Within DFT-r2SCAN, V2MnOs2 intermetallic (I4mm, no. 107) is found to have an electronic DOS in a window of about ±0.4 eV centered on the Fermi energy of 0.807 states/eV per atom, a maximum zone-centre vibrational frequency of the computational cell of 343.9 cm⁻¹ and a ΔH_mix relative to V2Mn3 (I4/mmm) and V2Os3 (I4/mmm) of -55.90 meV/atom.

IrSiGe (Pmn21, no. 31) was studied in LDA (VWN), where its electronic DOS in a window of about ±0.4 eV centered on the Fermi energy equals 0.384 states/eV per atom.

Sr4Ir2Pt2C3N (Fmmm, no. 69) was studied in DFT-r2SCAN, where its electronic DOS in a window of about ±0.4 eV centered on the Fermi energy equals 0.330 states/eV per atom and its maximum zone-centre vibrational frequency of the computational cell equals 927.7 cm⁻¹.

Hf2TaWSi2 (P-4m2) was studied in DFT-HSE06, where its electronic DOS in a window of about ±0.4 eV centered on the Fermi energy equals 0.309 states/eV per atom and its maximum zone-centre vibrational frequency of the computational cell equals 380.0 cm⁻¹.

cubic AuCaBi was studied in WC, where its electronic DOS in a window of about ±0.4 eV centered on the Fermi energy equals 0.148 states/eV per atom.

PdTeSe (P3m1, no. 156) was studied in TM, where its electronic DOS in a window of about ±0.4 eV centered on the Fermi energy equals 0.436 states/eV per atom.

Within DFT (LDA), Ti2MoNi (Cmmm) is found to have an electronic DOS in a window of about ±0.4 eV centered on the Fermi energy of 0.952 states/eV per atom.

Within LDA (VWN), CdMnSn intermetallic (P4/nmm, no. 129) (remark: not the ground state) is found to have an electronic DOS in a window of about ±0.4 eV centered on the Fermi energy of 0.768 states/eV per atom and a maximum local spin moment of 3.352 Bohr magnetons.

Y6N3S2O (C2/m) (on the lattice of Sc6N3S2O) was studied in r2SCAN+rVV10, where its electronic DOS in a window of about ±0.4 eV centered on the Fermi energy equals 0.214 states/eV per atom.

Within vdW-DF2, MgSc4Zr (P4/mmm) is found to have an electronic DOS in a window of about ±0.4 eV centered on the Fermi energy of 1.558 states/eV per atom.

ZrTaSi2Te2 (Imma) was studied in vdW-DF-C09, where its electronic DOS in a window of about ±0.4 eV centered on the Fermi energy equals 0.333 states/eV per atom.

Within DFT-r2SCAN, Pd5Sn7 intermetallic (I4mm, no. 107) (under uniaxial strain of -1.5% in the [100] direction) is found to have an electronic DOS in a window of about ±0.4 eV centered on the Fermi energy of 0.352 states/eV per atom, a ΔE vs. the undeformed cell of 1.428 meV/atom and a longitudinal stress in uniaxial tension (+) or compression (−) of -1.463 GPa.

Within DFT-r2SCAN, Ti2InN (titanium indium nitride) (C2/m, no. 12) is found to have an electronic DOS in a window of about ±0.4 eV centered on the Fermi energy of 0.559 states/eV per atom.

Hf4NbVC6 (hafnium niobium vanadium carbide) (C2/m, no. 12) was studied in WC, where its electronic DOS in a window of about ±0.4 eV centered on the Fermi energy equals 0.306 states/eV per atom.

Within DFT-r2SCAN, FeIr5 intermetallic (Cmmm, no. 65) (under uniaxial strain of -1.2% in the [100] direction) is found to have an electronic DOS in a window of about ±0.4 eV centered on the Fermi energy of 0.908 states/eV per atom, a maximum zone-centre vibrational frequency of the computational cell of 215.6 cm⁻¹, a maximum local spin moment of 3.232 Bohr magnetons, a ΔE vs. the undeformed cell of 2.389 meV/atom and a longitudinal stress in uniaxial tension (+) or compression (−) of -4.419 GPa.

SrMgZnAgSi2 (Cm, no. 8) was studied in DFT-PBEsol, where its electronic DOS in a window of about ±0.4 eV centered on the Fermi energy equals 0.339 states/eV per atom and its ΔH_mix relative to SrMgAg2Si2 (P-3m1) and SrMgZn2Si2 (P-3m1) equals 8.836 meV/atom.

Zn3Pt6CoNi2 intermetallic (C2/m, no. 12) (keeping the Mg3Pt6CoNi2 lattice) was studied in GAM (remark: doubtful: it relaxed to a cell whose proportions differ from the given one's by over 8%), where its electronic DOS in a window of about ±0.4 eV centered on the Fermi energy equals 0.956 states/eV per atom, its spin polarisation in the vicinity of the Fermi level equals -65.45 % and its maximum local spin moment equals 2.202 Bohr magnetons.

Sr2NiAgSi6 (strontium nickel silver silicide) (Amm2, no. 38) was studied in rSCAN, where its electronic DOS in a window of about ±0.4 eV centered on the Fermi energy equals 0.298 states/eV per atom.

Cu4Co4Pt2MnNi (I4/mmm, no. 139) was studied in DFT-PBEsol, where its electronic DOS in a window of about ±0.4 eV centered on the Fermi energy equals 0.952 states/eV per atom, its spin polarisation in the vicinity of the Fermi level equals -59.30 %, its Voigt–Reuss–Hill shear modulus equals 92.13 GPa, its Young's modulus E in the Hill approximation equals 239.8 GPa, its maximum zone-centre vibrational frequency of the computational cell equals 271.7 cm⁻¹ and its maximum local spin moment equals 3.502 Bohr magnetons.

Within rSCAN, In7N3Sb4 (R3, no. 146) (at 6 gigapascals) is found to have an electronic DOS in a window of about ±0.4 eV centered on the Fermi energy of 0.183 states/eV per atom.

Within OFR2, Sn2S3Te (Pmn21) is found to have an electronic DOS in a window of about ±0.4 eV centered on the Fermi energy of 0.194 states/eV per atom.

Ti3V3Mo2WCo3 (Imm2, no. 44) was studied in DFT-PBEsol, where its electronic DOS in a window of about ±0.4 eV centered on the Fermi energy equals 0.792 states/eV per atom, its Voigt–Reuss–Hill shear modulus equals 99.71 GPa, its Young's modulus E in the Hill approximation equals 259.6 GPa, its maximum zone-centre vibrational frequency of the computational cell equals 320.1 cm⁻¹, its ΔH_mix relative to TiVMoCo (F-43m) and TiVWCo (F-43m) equals 0.147 meV/atom and its ν (Hill average) equals 0.302.

VMo2P3 (vanadium molybdenum phosphide) (R32, no. 155) was studied in rMS-RPBEl, where its electronic DOS in a window of about ±0.4 eV centered on the Fermi energy equals 0.500 states/eV per atom and its ΔH_mix relative to MoP (P-6m2) and VP (P-6m2) equals -8.490 meV/atom.

Within rev-vdW-DF2, V4SeS7 (R3m) is found to have an electronic DOS in a window of about ±0.4 eV centered on the Fermi energy of 0.641 states/eV per atom, a spin polarisation in the vicinity of the Fermi level of 12.25 % and a maximum local spin moment of 0.655 Bohr magnetons.